Calculated properties

β-Si3N4(0001) with 6.0 NH2/nm² and 6.0 NH/nm², band of the Mo-N stretch of N bonded to C and Mo (mixed with the C-N stretch of N bonded to C and Mo; bend of NH bonded to Mo and Si; one mode per cell) at the reacting site after the step N-H* + Mo(NtBu)2(NMe2)2 → N-Mo(NtBu)2(NMe2)* + HNMe2, 1.5 nm² cell
functional: rev-vdW-DF2
remark: such values missed their lab check in r2SCAN+rVV10; the product may have lower forms
ν̃_harm: 1077 cm⁻¹

cubic TaN (Fm-3m), suspended 1.02 nm diameter [110]-oriented nanowire, 24 atoms per repeat, as Ta12N12, 300 K, current along the wire
functional: RPBE on rescaled r2SCAN geometries
remark: not checked against measurements
conductance in the ballistic limit: 4.67 G₀
Sharvin conductance per unit area: 0.433 ×10¹⁵ S/m²
ballistic conductance per area normalized to the bulk value: 0.268
conductivity relative to bulk at the same constant relaxation time: 0.163
percentage of ballistic conductance carried by majority-spin electrons: 57 %

dissociation of adsorbed MoCl4 into adsorbed MoCl3 and Cl on Al-precovered Mo(321) (5.4 Al atoms per nm²), 1.11 nm² cell
functional: optB88-vdW//rev-vdW-DF2
remark: the same calculation in rev-vdW-DF2 missed its lab check on clean surfaces' barriers; it may split as it lands
ETS − EIS, with the adsorbed reactant as initial state: 0.11 eV

gaseous NiCp2, name: bis(cyclopentadienyl)nickel
functional: binary-encounter-Bethe (BEB) theory on G0W0 levels//ωB97X-D3(BJ)
remark: not checked against measurements
maximum total ionisation cross section by electron impact: 28.0 Å²
E(σ_max) for electron-impact ionization: 76 eV

α-cristobalite SiO2(101) surface with 2.4 OSi(CH3)3 and 2.4 OH groups per nm², O atom (in a molecule with no bond to the surface; bonded to C and Si; one of 3 alike) of intact adsorbed (3-aminopropyl)triethoxysilane, coverage 0.61 per nm²
functional: PBEsol ΔSCF on r2SCAN+rVV10 geometries
remark: not checked against measurements; one of several forms of this termination
core-level O 1s binding-energy shift (relative to O bonded to C and Si in gaseous APTES): -0.36 eV

Ge–Si bond cleavage in Ge(SiH3)(OH)2-SiH3 (a cluster model of SiGe) by OH⁻ in aqueous solution, 6 further explicit waters, etchant at 1 mol/L, associative path
functional: r2SCAN-D4/SMD//B3LYP-D4
remark: this method missed its lab check; the change with temperature is unreliable; ωB97M-V's barriers for Ge and SiGe are far above those from measured etch rates
log10 of the Eyring rate constant per bond (s⁻¹) at 80 °C and 1 M etchant: 0.7

P in place of Si at the coincident-lattice interface between the Si-terminated (111) face of NiSi2 and the Ti-terminated (111) face of TiN, substituting for Si 0.7 Å from the interface plane, one solute atom per 0.88 nm², matched at 7:12 surface cells, rotated by 10.9°, TiN strained by -2.8% and -2.8%
functional: r2SCAN meta-GGA
remark: not checked against measurements; an idealized interface, with no sites tried inside the TiN
impurity segregation energy with respect to a substitutional lattice site in bulk NiSi2 (negative if bound): -0.81 eV

F substituting for S in freestanding pentagonal-structured monolayer PdS2
functional: rev-vdW-DF2
remark: such values missed their lab check
acceptor ionization energy (0/-1): 1.13 eV
(0/-1) acceptor level below the conduction band: 0.17 eV
(0/-1) transition level referenced to vacuum: -4.65 eV

orthorhombic LuSi (Cmcm), chlorine displaced off-center from the lutetium lattice site
functional: r2SCAN meta-GGA
remark: another form may be the real one
relaxation volume in a 192-site supercell: 9.8 Å3
nearest defect atom–Lu distance: 2.65 Å
off-centre displacement of the Cl defect atom from its site: 1.30 Å

3C-SiC (F-43m), P on Si's site next to interstitial H, 3C polytype, charge +1, spin 1/2, about C3v symmetry, nucleus: Si with 4 C at 1.86 to 1.92 Å, 2.66 Å from the atom with the most spin, mean of 3 alike
functional: HSE06 hybrid DFT
remark: this charge is never the stable one; the isotropic part lacks core polarization
²⁹Si isotropic hyperfine coupling constant: -37.6 MHz
axial component b of the ²⁹Si hyperfine tensor (A∥ = a + 2b): -1.29 MHz

(100) germanium with a 2×1 dimer reconstruction and every dimer atom singly I-terminated, etch step (*Ge)2(*GeI)GeI + I2(g) → (*Ge)(*GeI)GeI2 + *GeI (I2 breaking the Ge-Ge back bond), 1.28 nm² cell
functional: r2SCAN+rVV10
remark: not checked against measurements
reactant adsorption energy (negative if bound): -0.34 eV
E(product) − E(separated reactants): 1.47 eV

amorphous phase of In-Ga-Zn-O with 1:2:1 cation stoichiometry, H atom (neighbours Ga at 1.58 Å (which has 4 O), Ga at 2.20 Å (4 O); nearest O at 2.39 and 2.66 Å) at an O vacancy with one H 3.5 Å away (charge -1; as H on metal; the missing O was bonded to 1 In and 2 Ga; the metals nearest to the vacant site are In at 1.5 Å, Ga at 1.7 Å, In at 2.6 Å, Ga at 2.9 Å and Ga at 3.2 Å)
functional: LAK on r2SCAN geometries
remark: such values missed their lab check, which had only other elements; a learned potential made the glass; metals trap two of the electrons, and in HSE06 such forms are almost never as stable as charge +1
quadrupolar coupling C_Q(²H): 0.082 MHz
η (EFG): 0.05